Calculated properties

TlCsFBr [P4mm, No. 99]; PET-MAD-S 1.6 (machine-learned potential); C44 1.56 GPa